Simulation summary

[r2SCAN+rVV10] ZrO2 in the polar orthorhombic Pca2_1 phase, (111) film at -2% biaxial strain, uniform polarization reversal with the polar and spacer layers swapping roles (remark: not checked against measurements): switching barrier = 33.9 meV per formula unit, spontaneous polarization (half the charge switched along c) = 58.1 μC/cm², spontaneous polarization (normal to the film) = 34.7 μC/cm²
[ωB97M-V/SMD//B3LYP-D4] the aqueous cleavage of the B-O bond of [BF(OH)2-OH]⁻ by HF, 3 further explicit waters, etchant at 1 mol/L, dissociative path (remark: this method missed its lab check): Gibbs energy of the reactant complex relative to the separated reactants (25 °C) = 3.8 kJ/mol, Gibbs energy of the first transition state relative to the separated reactants (B-O breaks, 25 °C) = 27.0 kJ/mol, Gibbs energy of the intermediate relative to the separated reactants (with the bond broken and nothing in its place, 25 °C) = -7.4 kJ/mol, Gibbs energy of the second transition state relative to the separated reactants (B-F forms, 25 °C) = 24.4 kJ/mol, Gibbs energy of the product complex relative to the separated reactants (25 °C) = -20.0 kJ/mol
[ωB97M-V//ωB97X-D3(BJ)] complex formed between TaF5 and SiH3 prior to the gas-phase abstraction yielding TaF4 and SiH3F, doublet (remark: not checked against measurements; strong spin-orbit coupling is left out): enthalpy at 298 K relative to the separated reactants = -15.7 kJ/mol
[r²SCAN] GaN in P63mc, ordered alloy with In on 1 of 4 Ga sites, wurtzite structure, neutral Ga3InN4 cell of symmetry P3m1, In fills whole (0001) planes, in tension along [0001], other stresses relaxed: distance between the In-N neighbours that the load stretches most (at 12.5% tensile strain) = 2.473 Å, distance between the In-N neighbours that the load stretches most (at 14% tensile strain) = 2.564 Å, distance between the In-N neighbours that the load stretches most (at 14.6% tensile strain) = 2.599 Å, distance between the In-N neighbours that the load stretches most (at 15% tensile strain) = 2.641 Å, distance between the In-N neighbours that the load stretches most (at 15.6% tensile strain) = 2.673 Å, distance between the In-N neighbours that the load stretches most (at 16.2% tensile strain) = 2.721 Å
[PBEsol on rescaled r2SCAN geometries] single F atom inserted into amorphous TaN, mean over cells, without zero-point energy (remark: not checked against measurements; a learned potential made the glass): solution energy at the most stable site (per atom, from F2 gas) = -3.69 eV
[r2SCAN+rVV10] a-SiOCN containing 11 at.% H (Si40O40N18C10H14 cell), reaction Si-O + NH3 → Si-NH2 + H-O of one molecule with one Si-O bond, at one 1.64 Å bond picked as typical, with the attacked Si bonded to 4 O, and the leaving O to 2 Si at an angle of 114° to the bond, at the transition state (remark: the glass is a bond-switching model; the search may have missed a lower form): Bader charge of the attacked Si = 3.21 e, Bader charge of the leaving O = -1.54 e, Bader charge of the molecule's N = -1.57 e, Bader charge of the transferred H = 0.62 e
[transition-state theory on r2SCAN+rVV10] amorphous HfSiO4, one H2 molecule, at one cell's bottleneck, in a ring of 3 Hf, 4 Si and 7 O atoms, centred 1.95 Å from the nearest atom of the undisturbed glass, closest contact H to O 2.09 Å (remark: not checked against measurements; a learned potential made the glass; uncertain by an order of magnitude or more; a real film may be far more permeable): log10 of the permeability in mol/(m s Pa) (that cell's, dilute gas, 25 °C) = -27.4, log10 of the permeability in mol/(m s Pa) (that cell's, dilute gas, 200 °C) = -22.1, log10 of the permeability in mol/(m s Pa) (that cell's, dilute gas, 400 °C) = -19.4, log10 of the permeability in mol/(m s Pa) (that cell's, dilute gas, 900 °C) = -16.6
[optB88-vdW//r2SCAN+rVV10] amorphous Si3N4 surface with 4.3 NH2 nm⁻² and 4.3 NH nm⁻², reaction MoOF4 → MoOF3* + F*, 1.16 nm² cell (remark: r2SCAN+rVV10 missed its lab check on barriers; an electron probably moves on adsorption; its edge-sharing tetrahedra may be unusually reactive; one patch of a glass that a learned potential made; the slab has a lower form): activation barrier (from the adsorbed state) = 1.10 eV
[one-shot HSE06 on r2SCAN+rVV10 orbitals and geometries] free-standing HfO2 slab (parent phase: monoclinic P21/c, orientation: (100), cation layers: 6), with 2 × (O added as a peroxide) on each face per 27 Å² cell (remark: not checked against measurements): surface energy (mean of both faces, relative to the crystal and free O2 at 0 K) = 2.31 J/m2, energy relative to the bulk monoclinic (P21/c) phase and free O2 at 0 K = 655.2 meV per cation, energy change from the bare film (per O added as a peroxide, taking up O2, negative if favorable) = 0.416 eV, change in ionisation energy from the bare film (from the bulk band edge, mean of both faces) = 1.42 eV
[r2SCAN+rVV10] phosphosilicate glass (P/Si molar ratio 0.125, simulated as Si32P4O74), reaction P-O + H2O → P-OH + H-O of one molecule with one P-O bond, at one 1.59 Å bond picked as typical, with the attacked P bonded to 4 O, and the leaving O to 2 P at an angle of 133° to the bond, at the transition state (remark: the glass is a bond-switching model; the highest of 2 saddles; the H passes by way of another atom; a higher saddle may lie on the way): imaginary wavenumber with the rest of the glass held still = 869 cm-1, distance from the attacked P to the leaving O = 2.58 Å, distance from the attacked P to the molecule's O = 1.56 Å, distance from the molecule's O to the transferred H = 2.44 Å, distance from the leaving O to the transferred H = 1.35 Å
[harmonic transition-state theory on r2SCAN+rVV10//rev-vdW-DF2] elementary step AlH2(CH3)* → AlH2* + CH3* on θ-CuAl2(001) with Al termination (remark: the same calculation in rev-vdW-DF2 missed its lab check on barriers): log10 of the forward rate constant in s⁻¹ (200 °C) = 6.8, log10 of the forward rate constant in s⁻¹ (300 °C) = 7.7, log10 of the forward rate constant in s⁻¹ (400 °C) = 8.3, log10 of the backward rate constant in s⁻¹ (300 °C, per site at unit coverages) = 10.0, log10 of the reaction probability per collision from the gas (300 °C) = 0.0
[ωB97M-V/SMD//B3LYP-D4] fourth transition state in the aqueous cleavage of the Si-O bond of Si(OSiH3)3-OH (a cluster model of SiO2) by HF with HCl, 3 further explicit waters, etchant at 1 mol/L, its parts already together, associative path; at this point: H transfer: Si-O Wiberg bond order (bond to the leaving group) = 0.58, intrinsic atomic orbital charge on the central Si = 1.93 e, intrinsic atomic orbital charge on the leaving O = -0.73 e